DFT results

When Te(S) (5-fold site) in cesium lithium magnesium sulfide (CsLiMgS2) (space group C2/m) (site fraction 1/12) is calculated with PBEsol+D3(BJ) (remark: doubtful: it includes the strain energy of another functional's geometry), the substitution energy is 1.82 eV.

When Fe(Ni) in intermetallic Co4NiAg3 (space group Pmm2) (site fraction 1/4) is calculated with DFT (r2SCAN), the substitution energy is -0.34 eV.

We ran DFT-PBEsol on S(O) (site 2 of 8) in Al1 Ga3 O8 Si1 (space group Cm) (site fraction 1/16) and found that its substitution energy is 4.34 eV.

When Sb(Ge) (site 1 of 3) in magnesium lanthanum iridium germanide (MgLa2Ir3Ge4) (space group C222) (site fraction 1/12) is calculated with SevenNet-0 (machine-learned potential), the substitution energy is 0.23 eV.

We ran r2SCAN+SOC on W(Ti) (14-fold site) in intermetallic Ti3MnRh2 (space group P4/mmm) (site fraction 1/12) and found that its substitution energy is 1.69 eV.

We ran r2SCAN-L on Bi(Sb) (site 2 of 2) in ordered Cs0.5Na0.5MgSb (space group P4mm) (site fraction 1/8) (remark: doubtful: it includes the strain energy of another functional's geometry) and found that its substitution energy is 0.45 eV.

When Cd(Ag) in intermetallic YRhAuAg (space group Pmmm) (site fraction 1/8) is calculated with PET-OMat-S (machine-learned potential), the substitution energy is 0.17 eV.

We ran hybrid DFT (HSE06) on As substituting for Bi in Ba2Bi (space group I4/mmm) (1 in 10) and found that its substitution energy is 0.02 eV.

We ran r2SCAN+SOC on Ti substituting for Nb (site 1 of 2) in Hf2Nb3C5 (space group C2/m) (1 in 9) (remark: doubtful: it includes the strain energy of another functional's geometry) and found that its substitution energy is -0.59 eV.

When Br substituting for Te in AgAlSTe (space group I212121) (1 in 8) is calculated with DFT-PBEsol, the substitution energy is 0.35 eV.

We ran PET-OMat-S (machine-learned potential) on Bi(Sn) in intermetallic MoRh6Sn (space group P4/mmm) (site fraction 1/4) and found that its substitution energy is 1.26 eV.

We ran MACE-MPA-0 (machine-learned potential) on Sb(P) (next to 4 Cu and 3 Zr) in zirconium copper phosphide (Zr2Cu2P3) (space group P-1) (site fraction 1/12) and found that its substitution energy is 1.85 eV.

We ran DFT (r2SCAN) on Ga(Ge) (site 2 of 3) in Ge3 Si7 Sn2 (space group Pm) (site fraction 1/6) (remark: doubtful) and found that its substitution energy is 0.20 eV.

We ran MACE-MPA-0 (machine-learned potential) on Cu(Ru) in intermetallic RuRhNi2Al4 (space group P4/mmm) (site fraction 1/4) and found that its substitution energy is 1.10 eV.

We ran PET-OMat-S (machine-learned potential) on Ir(Co) in intermetallic Sc4CoAl3 (space group P4/mmm) (site fraction 1/4) (remark: doubtful: it relaxed to a cell whose proportions differ from the given one's by over 8%) and found that its substitution energy is -1.32 eV.

We ran MS-B86bl on Bi substituting for Sn (site 6 of 6) in Si7GeSn6 (space group Imm2) (1 in 12) (remark: doubtful: it includes the strain energy of another functional's geometry) and found that its substitution energy is 1.18 eV.

When La(Y) in calcium yttrium palladium silicide (CaYPd5Si2) (space group P4/mmm) (site fraction 1/4) is calculated with DFT (r2SCAN), the substitution energy is 0.23 eV.

When Ga(Fe) in iron zinc tin oxide (FeZnSn2O6) (space group R3) (site fraction 1/4) is calculated with DFT (LDA) (remark: doubtful: it includes the strain energy of another functional's geometry), the substitution energy is -1.29 eV.

When Sb substituting for Te in Li2PdTeO6 (space group R3) (1 in 4) is calculated with hybrid DFT (HSE06) (remark: doubtful: it includes the strain energy of another functional's geometry), the substitution energy is 1.20 eV.

We ran DFT-PBEsol on Zr substituting for Y (next to 12 Si) in Y2RhSi3 (space group P63/mmc) (1 in 8) and found that its substitution energy is 0.41 eV.

When Ni(Zn) in intermetallic Ir3ZnGa2 (space group P4/mmm) (site fraction 1/4) is calculated with DFT-PBEsol, the substitution energy is 0.96 eV.

When In(Zn) (next to 4 Ir and 6 Zn) in intermetallic LaIr4Zn8 (space group C2/m) (site fraction 1/16) is calculated with DFT (r2SCAN), the substitution energy is 0.39 eV.

We ran hybrid DFT (HSE06) on Cd(Al) (12-fold site) in intermetallic Co5Al6 (space group C2/m) (site fraction 1/18) and found that its substitution energy is 2.30 eV.

We ran DFT (r2SCAN) on Ti(In) in indium gallium nitride (In6GaN7) (space group R-3) (site fraction 1/12) and found that its substitution energy is -2.55 eV.

We ran WC on Sn(Mo) in β-zinc molybdate (site fraction 1/4) (remark: doubtful: it includes the strain energy of another functional's geometry) and found that its substitution energy is 6.35 eV.

When Zn substituting for Ga (site 1 of 2) in Sr2AgGa3 (space group Fmmm) (1 in 18) is calculated with DFT (r2SCAN), the substitution energy is 0.49 eV.

When In(Ga) in intermetallic Ba3Ga2Al3 (space group P6_3/mmc) (site fraction 1/8) is calculated with DFT-PBEsol, the substitution energy is 0.12 eV.

When In(Nb) in rock-salt niobium(IV) carbide (space group Fm-3m) (site fraction 1/16) is calculated with DFT-PBEsol, the substitution energy is 5.48 eV.

When La substituting for Sr (site 2 of 2) in Sr2ZnAl3 (space group Cm) (1 in 8) is calculated with hybrid DFT (HSE06), the substitution energy is -0.88 eV.

We ran SG4 on Cd(Ag) (site 1 of 2) in intermetallic TiAg3Zn12 (space group P4/mmm) (site fraction 1/6) (remark: doubtful: it includes the strain energy of another functional's geometry) and found that its substitution energy is 0.57 eV.

When Se(As) (site 6 of 6) in ordered GaP0.125As0.75Sb0.125 (space group Pm) (site fraction 1/12) is calculated with DFT (r2SCAN) (remark: doubtful), the substitution energy is 0.44 eV.

When Hg substituting for Zn in ZnGa2SSe3 (space group P1) (1 in 5) is calculated with DFT (LDA) (remark: doubtful: it includes the strain energy of another functional's geometry), the substitution energy is 0.98 eV.